Computed values

## low-cristobalite SiO₂(101) (single-silanol coverage: 4.9 nm⁻²), band of the Al-O stretch of OH bonded to Al and Hf (mixed with the Hf-O stretch of OH bonded to Al and Hf; Hf-O stretch of OH bonded to Hf and Si; one mode per cell) at the reacting site after the step Hf-O-H* + AlMe3 → Hf-O-AlMe2* + CH4 (earlier: HfCl4 binds at O-H and loses Cl as HCl, then H2O replaces the grafted group's Cl with OH, releasing HCl (three times)), lateral cell size 1.6 nm²
r2SCAN+rVV10 results
remark: the product may have lower forms; less sure, as it couples to atoms that were held
proportion of the band due to the named motion: 44 %

## hydroxylated α-Al2O3(0001), with 15.3 bridging OH per nm², band of the Al-O stretch of OH bonded to two Al and Hf (mixed with the Hf-O stretch of OH bonded to Hf; one mode per cell) at the reacting site after the step O-HfCl3* + H2O → O-HfCl2(OH)* + HCl (earlier: HfCl4 binds at O-H and loses Cl as HCl), 1.4 nm² cell
r2SCAN+rVV10 results
remark: the product may have lower forms; less sure, as it couples to atoms that were held
proportion of the band due to the named motion: 49 %

## amorphous InGaZnO4 with 6.9 OH per nm², band of the bend of OH bonded to two Zn (the lower in wavenumber of 2 such; one mode per cell) at the reacting site before the step O-SiH3* + H2O → O-SiH2(OH)* + H2 (earlier: SiH3(NiPr2) binds at O-H and loses NiPr2 as HNiPr2), 1.2 nm² cell
r2SCAN+rVV10 results
remark: one small patch, and a learned potential made the glass
proportion of the band due to the named motion: 72 %

## bare Si(001)-2×1, band of the bend of SiH bonded to C and two Si (mixed with the C-Si stretch of SiH3 bonded to C; skeletal bend at C bonded to four Si; the higher in wavenumber of 2 such; one mode per cell) at the reacting site after the step SiH4(g) → SiH3* + H* (at the two atoms of one dimer (bare Si and bare C)), lateral cell size 2.4 nm²
r2SCAN+rVV10 results
remark: the structure has an imaginary mode, so may not be a minimum; the product may have lower forms
proportion of the band due to the named motion: 31 %